Crystal; Symmetry; Functional; Remark; Result
AgPd₂Mn; I4/mmm; r²SCAN; -; formation energy per atom -0.30 eV per atom
Rh₃Ni₃Ti₂; Pmmm; r²SCAN; -; "C44 149 GPa; C55 142 GPa; C66 155 GPa"
AlGa₂Te₃; C2/m; r2SCAN+rVV10; -; average electron effective mass 0.45 m₀
Sc2CoNi; Amm2; r²SCAN; -; "mean Bader basin volume V_Bader of Sc 11.7 Å³; mean Bader basin volume V_Bader of Co 21.7 Å³; mean Bader basin volume V_Bader of Ni 21.1 Å³"
Ga₂InBa₅; I4/mcm; r²SCAN; -; "d_NN(Ga–Ga) 2.48 angstrom; d_NN(Ba–Ga) 3.57 angstrom; d_NN(Ba–In) 3.76 angstrom"
Ni₂CaO₄; I4₁/amd; r2SCAN+U; -; "effective mass of conduction electrons within the a–b plane 0.91 m₀; c-axis electron effective mass 2.4 m₀"
InOF; P4₁2₁2; r²SCAN; -; "B/G 3.20; longitudinal sound velocity 5.55 km s⁻¹; transverse sound velocity 2.61 km s⁻¹; mean acoustic wave velocity 2.94 km s⁻¹; Debye temperature 366 K; minimal lattice thermal conductivity (k_min) 1.0 W/m·K"
CsBaO₄; I4₁/amd; r²SCAN; -; net spin moment 0.17 μ_B/atom
tetradymite-type Bi2Te2Se; R-3m; r2SCAN+rVV10; -; "effective mass of conduction electrons within the a–b plane 0.10 m₀; c-axis electron effective mass 0.29 m₀"
Rh₂La₅Sb; I4/mcm; r²SCAN; -; total spin moment (SOC included) 0.66 μB per formula unit
Ru₄LaP₄; P4/mmm; r²SCAN; -; "interband ε_2 at 0.5 eV 48; interband ε_2 at 0.75 eV 28; interband ε_2 at 1 eV 25; interband ε_2 at 1.25 eV 19; interband ε_2 at 1.5 eV 16; interband ε_2 at 2 eV 16"
B2 IrAl; Pm-3m; r²SCAN; -; "mean Bader basin volume V_Bader of Ir 22.7 Å³; mean Bader basin volume V_Bader of Al 4.1 Å³"
Mg2ZrRh; P4mm; r²SCAN; -; bulk elastic modulus 68 GPa
Pt₃Te₈; R-3; r2SCAN+rVV10; -; formation energy per atom -0.27 eV per atom
Rb2MgAt4; I4/mmm; HSE; -; "calculated lowest direct bandgap 2.92 eV; calculated E_g^SOC 1.90 eV; calculated direct band gap with SOC 2.05 eV"
LaBa₂GeSe₅; Cmc2₁; r2SCAN+rVV10; metallic, and in good metals electrons carry most of the heat; "B/G 1.90; longitudinal sound velocity 3.48 km s⁻¹; transverse sound velocity 1.93 km s⁻¹; mean acoustic wave velocity 2.15 km s⁻¹; Debye temperature 205 K; minimal lattice thermal conductivity (k_min) 0.42 W/m·K"